When sodium disilicate (P2$_{1}$/c, #14) is calculated with r²SCAN, the bulk modulus is 49 GPa.
When GdKP$_{4}$O$_{12}$ (C2/c, #15) is calculated with r²SCAN, the bulk modulus is 36 GPa.
When MoAlSr$_{2}$O$_{6}$ (I4/mmm, #139) is calculated with r2SCAN+U, the bulk modulus is 184 GPa.
We ran r²SCAN on Ni$_{4}$Ta$_{5}$As$_{4}$ (I4/m, #87) and found that its bulk modulus is 212 GPa.
We ran r²SCAN on Mg$_{4}$YSr (F$\bar{4}$3m, #216) and found that its bulk modulus is 35 GPa.
We ran r2SCAN+U on CaV5O7 (P21/m) and found that its bulk modulus is 181 GPa.
When Zn$_{4}$Sc$_{5}$Y (P4/mmm, #123) is calculated with r²SCAN, the bulk modulus is 69 GPa.
When AuNbS2 (P-6m2) is calculated with r²SCAN, the bulk modulus is 115 GPa.
We ran r2SCAN+U on double perovskite ReCoCa$_{2}$O$_{6}$ and found that its bulk modulus is 152 GPa.
When Pt$_{2}$K$_{3}$O$_{4}$ (Cmcm, #63) is calculated with r²SCAN, the bulk modulus is 44 GPa.
When Pd2TiSb (P4/mmm) is calculated with r²SCAN, the bulk modulus is 155 GPa.
When Zn$_{6}$PdSc$_{2}$ (C2/m, #12) is calculated with r²SCAN, the bulk modulus is 99 GPa.
When C36 Ni$_{2}$Mg is calculated with r²SCAN, the bulk modulus is 138 GPa.
We ran r²SCAN on IrTiGe (P$\bar{6}$m2, #187) and found that its bulk modulus is 206 GPa.
We ran r²SCAN on CaAlO$_{4}$B (Ccc2, #37) and found that its bulk modulus is 94 GPa.
We ran r²SCAN on InAu$_{4}$La$_{5}$ (P4/mmm, #123) and found that its bulk modulus is 67 GPa.
When 15R-barium manganite is calculated with r2SCAN+U, the bulk modulus is 108 GPa.
When Nb$_{2}$Ba$_{3}$O$_{5}$S$_{2}$ (I4/mmm, #139) is calculated with r²SCAN, the bulk modulus is 101 GPa.
We ran r²SCAN on VTa$_{2}$B$_{6}$ (P6/mmm, #191) and found that its bulk modulus is 285 GPa.
When MoIn$_{6}$O$_{12}$ (R$\bar{3}$, #148) is calculated with r²SCAN, the bulk modulus is 172 GPa.
We ran r²SCAN on PdIr$_{2}$Mg$_{3}$La$_{3}$ (P$\bar{6}$2m, #189) and found that its bulk modulus is 77 GPa.
When Pt$_{12}$FeMg$_{3}$ (P4/mmm, #123) is calculated with r²SCAN, the bulk modulus is 215 GPa.
When SrFeNiP2 (I-4m2) is calculated with r²SCAN, the bulk modulus is 79 GPa.
We ran r²SCAN on CuZr$_{2}$GeSi$_{3}$ (Cmcm, #63) and found that its bulk modulus is 132 GPa.